Calculated properties

## Sr2BiF2 (I4/mmm, no. 139), (101) facet, 15.5 Å film
r²SCAN+SOC results
average DOS within approximately ±0.2 eV of the Fermi level: 0.161 states/eV per atom

## barite-type BaCrO4, (100) facet, 9.0 Å film
HSE results
ionization energy: 6.69 eV

## Fr2Tl3I5 (C2/m, no. 12), (010) facet, 7.6 Å film
r²SCAN results
ionization energy: 4.93 eV

## In2AlP3 (Cmc2_1, no. 36)
HSE results
lattice parameter a: 4.061 angstrom
unit-cell parameter b: 21.16 angstrom
c-axis length: 6.652 angstrom
theoretical density: 4.061 g/cm3
mean nearest-neighbour (NN) spacing: 2.455 angstrom
shortest interatomic distance: 2.358 angstrom

## YZnSn (P6_3/mmc, no. 194), Pb(Sn), 1 in 12
HSE results
substitution energy: 0.45 eV

## HgTeSe2, Sb(Se) in a sheet, 1 in 24
r²SCAN+D3(BJ)-ATM results
total magnetization of the cell: 1 Bohr magnetons
largest on-site spin moment: 0.098 Bohr magnetons

## TaNi2P2 (P-3m1, no. 164), (10-11) facet, 13.8 Å film
r²SCAN results
E_surf: 1.10 J/m²

## Cs2Rh2NiS4, (110) thin film, about 8 Å thick (on the ordered crystal's own axes)
r²SCAN results
net magnetization: 0.08 μB per atom

## GeS2 (Fdd2, no. 43), (100) facet, 6.4 Å film
GGA-PBEsol results
electron affinity χ: 4.27 eV

## ZnInAsTe (R3m), (11-20) surface, 6.4 Å film
HSE results
ionization energy: 5.49 eV

## Pd2CoNiSb8 (P-1)
rVV10 results
heat of formation: -0.17 eV atom⁻¹

## La2PdSi3 (Fmmm, no. 69)
r²SCAN+SOC results
average DOS within approximately ±0.4 eV of the Fermi level: 0.435 states/eV per atom

## Ru2AuAl3 (P4/mmm, no. 123), (110) facet, 4.3 Å film
SevenNet-0 (machine-learned potential) results
E_surf: 1.47 J/m²

## 6R-TaSe2, La(Ta) (site 1 of 2), 1 in 8
HSE results
remark: doubtful: it includes the strain energy of another functional's geometry
substitution energy: -0.27 eV

## Nb8In (I4/mmm, no. 139), (110) facet, 20.8 Å film
GGA-PBEsol results
average DOS within approximately ±0.2 eV of the Fermi level: 1.114 states/eV per atom

## MoMnGaC (P-3m1), (11-20) surface, 4.4 Å film
GGA-PBEsol results
calculated VBM–CBM gap: 0.00 eV